LAK on r2SCAN geometries run on crystalline GaAlAs2 (P-4m2) with 6.8×10²⁰ cm⁻³ of Cd impurities at 6.25% Al-site occupancy, neutral dopants arranged periodically in an ordered alloy, fixed undoped r2SCAN cell, without spin-orbit interaction (remark: not checked against measurements) finished: shift on doping of the lowest level into which the valence band edge splits = -0.565 eV, spectral weight of the lowest level into which the valence band edge splits = 10 %, shift on doping of the second-lowest level into which the valence band edge splits = 0.133 eV, spectral weight of the second-lowest level into which the valence band edge splits = 88 %
DFT (r2SCAN) run on BAs (F-43m) with a substitutional cadmium concentration of 2.3×10²¹ cm⁻³ (6.25% of the boron sublattice), periodically repeated neutral dopants, lattice constants fixed at the undoped r2SCAN values, no SOC (remark: not checked against measurements) finished: shift on doping of the lowest level into which the valence band edge splits = -1.148 eV, spectral weight of the lowest level into which the valence band edge splits = 25 %, shift on doping of the second-lowest level into which the valence band edge splits = 0.549 eV, spectral weight of the second-lowest level into which the valence band edge splits = 68 %
DFT (r2SCAN) run on 3C-SiC (F-43m) containing 1.5×10²¹ cm⁻³ of substitutional Tl_C (3.12% of the C sublattice), periodically repeated neutral dopants, lattice constants fixed at the undoped r2SCAN values, no SOC (remark: not checked against measurements) finished: shift on doping of the lowest level into which the valence band edge splits (majority spin) = -0.291 eV, spectral weight of the lowest level into which the valence band edge splits (majority spin) = 80 %, shift on doping of the second-lowest level into which the valence band edge splits (majority spin) = 1.637 eV, spectral weight of the second-lowest level into which the valence band edge splits (majority spin) = 15 %
TASK on r2SCAN geometries run on 4H-SiC (P63mc) at a substitutional Sb doping level of 3.8×10²⁰/cm³ (0.781% of C lattice sites), neutral dopant in a periodic supercell, hexagonal site with 4 Si neighbors, undoped r2SCAN lattice parameters, 3m site symmetry, without SOC (remark: not checked against measurements; another form is close in energy, and other methods may prefer it; the valence band edge is ill-defined) finished: shift on doping of the lowest level into which the valence band edge splits = -0.065 eV, spectral weight of the lowest level into which the valence band edge splits = 65 %, shift on doping of the second-lowest level into which the valence band edge splits = 0.319 eV, spectral weight of the second-lowest level into which the valence band edge splits = 27 %
LAK on r2SCAN geometries run on β-Ga2O3:Se (C2/m) with [Se] = 3.2×10²¹ cm⁻³ (5.56% of the O sites), periodic neutral dopants, site beside 3 Ga (1 of them tetrahedral), r2SCAN lattice of the undoped material, SOC not included (remark: not checked against measurements; the valence band edge is ill-defined) finished: shift on doping of the lowest level into which the valence band edge splits = -0.223 eV, spectral weight of the lowest level into which the valence band edge splits = 57 %, shift on doping of the second-lowest level into which the valence band edge splits = 0.977 eV, spectral weight of the second-lowest level into which the valence band edge splits = 26 %
LAK on r2SCAN geometries run on manganese-doped GaAs (F-43m) with a dopant concentration of 6.9×10²⁰ atoms/cm³ (3.12% of the gallium replaced), ordered neutral dopants, r2SCAN lattice parameters of the pristine host, site symmetry -43m, spin-orbit coupling neglected (remark: not checked against measurements) finished: shift on doping of the lowest level into which the valence band edge splits (majority spin) = -0.509 eV, spectral weight of the lowest level into which the valence band edge splits (majority spin) = 20 %, shift on doping of the second-lowest level into which the valence band edge splits (majority spin) = 0.260 eV, spectral weight of the second-lowest level into which the valence band edge splits (majority spin) = 78 %
LAK on r2SCAN geometries run on InAs (F-43m) with Mn on 3.12% of the In sites (5.6×10²⁰ cm⁻³), periodic array of neutral dopants, at the undoped r2SCAN+rVV10 lattice, no spin-orbit coupling (remark: not checked against measurements) finished: shift on doping of the lowest level into which the valence band edge splits (majority spin) = -0.499 eV, spectral weight of the lowest level into which the valence band edge splits (majority spin) = 12 %, shift on doping of the second-lowest level into which the valence band edge splits (majority spin) = 0.188 eV, spectral weight of the second-lowest level into which the valence band edge splits (majority spin) = 87 %
HSE06 on r2SCAN+rVV10 geometries run on 2H-WS2 (P63/mmc) with Os on 4.17% of the W sites (7.7×10²⁰ cm⁻³), bulk layered crystal, periodic array of neutral dopants, at the undoped r2SCAN+rVV10 lattice, site symmetry mm2, no spin-orbit coupling (remark: not checked against measurements; the valence band edge is ill-defined) finished: shift on doping of the lowest level into which the valence band edge splits = -0.150 eV, spectral weight of the lowest level into which the valence band edge splits = 70 %, shift on doping of the second-lowest level into which the valence band edge splits = 0.182 eV, spectral weight of the second-lowest level into which the valence band edge splits = 26 %
LAK on r2SCAN geometries run on Be-doped 4H-SiC (P6₃mc, 1.3×10²¹ cm⁻³, 2.78% of C sites substituted), periodic supercell, dopant charge state q = 0, k site next to 4 Si, undoped r2SCAN cell parameters, site point group 3m, SOC not included (remark: not checked against measurements; another form is close in energy, and other methods may prefer it; the valence band edge is ill-defined) finished: shift on doping of the lowest level into which the valence band edge splits (majority spin) = -0.175 eV, spectral weight of the lowest level into which the valence band edge splits (majority spin) = 67 %, shift on doping of the second-lowest level into which the valence band edge splits (majority spin) = 0.835 eV, spectral weight of the second-lowest level into which the valence band edge splits (majority spin) = 28 %
LAK on r2SCAN geometries run on α-phase Ga2O3 (space group R-3c) with 6.25% of the Ga atoms replaced by Zr (2.6×10²¹ cm⁻³), periodically repeated neutral dopants, lattice constants fixed at the undoped r2SCAN values, no SOC (remark: not checked against measurements; dopant states pin the Fermi level, so the carrier count is an estimate) finished: shift on doping of the lowest level into which the valence band edge splits = -0.269 eV, spectral weight of the lowest level into which the valence band edge splits = 7 %, shift on doping of the second-lowest level into which the valence band edge splits = -0.114 eV, spectral weight of the second-lowest level into which the valence band edge splits = 84 %
LAK on r2SCAN geometries run on 3C-SiC (F-43m) containing 1.5×10²¹ cm⁻³ of substitutional Cd_C (3.12% of the C sublattice), periodically repeated neutral dopants, lattice constants fixed at the undoped r2SCAN values, no SOC (remark: not checked against measurements; its carriers are neither clearly free nor bound) finished: shift on doping of the lowest level into which the valence band edge splits (majority spin) = -0.278 eV, spectral weight of the lowest level into which the valence band edge splits (majority spin) = 83 %, shift on doping of the second-lowest level into which the valence band edge splits (majority spin) = 1.983 eV, spectral weight of the second-lowest level into which the valence band edge splits (majority spin) = 12 %
TASK on r2SCAN geometries run on Ti-doped 4H-SiC (P6₃mc, 3.0×10²¹ cm⁻³, 6.25% of C sites substituted), neutral dopants periodically arranged on quasi-cubic sites (4 Si neighbors, Cs symmetry), undoped lattice constants from r2SCAN, SOC omitted (remark: not checked against measurements; the structure may be peculiar to so small a cell) finished: shift on doping of the lowest level into which the valence band edge splits = -0.283 eV, spectral weight of the lowest level into which the valence band edge splits = 37 %, shift on doping of the second-lowest level into which the valence band edge splits = -0.239 eV, spectral weight of the second-lowest level into which the valence band edge splits = 32 %
DFT (r2SCAN) run on ZnO (P63mc) with Sc on 1.39% of the Zn sites (5.9×10²⁰ cm⁻³), periodic array of neutral dopants, at the undoped r2SCAN lattice, no spin-orbit coupling (remark: not checked against measurements) finished: shift on doping of the lowest level into which the valence band edge splits = -0.272 eV, spectral weight of the lowest level into which the valence band edge splits = 11 %, shift on doping of the second-lowest level into which the valence band edge splits = 0.011 eV, spectral weight of the second-lowest level into which the valence band edge splits = 84 %
DFT (r2SCAN) run on diamond (Fd-3m structure) in which gallium substitutes for 0.781% of the carbon atoms (1.4×10²¹ impurities per cubic centimeter), periodically repeated neutral dopants, lattice constants fixed at the undoped r2SCAN values, no SOC (remark: not checked against measurements; its carriers are neither clearly free nor bound; the valence band edge is ill-defined) finished: shift on doping of the lowest level into which the valence band edge splits (minority spin) = -0.499 eV, spectral weight of the lowest level into which the valence band edge splits (minority spin) = 47 %, shift on doping of the second-lowest level into which the valence band edge splits (minority spin) = 0.596 eV, spectral weight of the second-lowest level into which the valence band edge splits (minority spin) = 50 %
TASK on r2SCAN geometries run on 3C-SiC (F-43m) containing 3.0×10²¹ cm⁻³ of substitutional Mg_C (6.25% of the C sublattice), ordered neutral dopants, r2SCAN lattice parameters of the pristine host, site symmetry 3m, spin-orbit coupling neglected (remark: not checked against measurements; another form is close in energy, and other methods may prefer it) finished: shift on doping of the lowest level into which the valence band edge splits = -0.375 eV, spectral weight of the lowest level into which the valence band edge splits = 38 %, shift on doping of the second-lowest level into which the valence band edge splits = -0.289 eV, spectral weight of the second-lowest level into which the valence band edge splits = 24 %, shift on doping of the third-lowest level into which the valence band edge splits = 1.530 eV, spectral weight of the third-lowest level into which the valence band edge splits = 12 %
TASK on r2SCAN geometries run on GaN in the P63mc structure containing 6.1×10²⁰ chlorine impurities per cubic centimeter on 1.39% of the nitrogen lattice positions, periodically repeated neutral dopants, lattice constants fixed at the undoped r2SCAN values, no SOC (remark: not checked against measurements) finished: shift on doping of the lowest level into which the valence band edge splits = -0.399 eV, spectral weight of the lowest level into which the valence band edge splits = 11 %, shift on doping of the second-lowest level into which the valence band edge splits = -0.007 eV, spectral weight of the second-lowest level into which the valence band edge splits = 86 %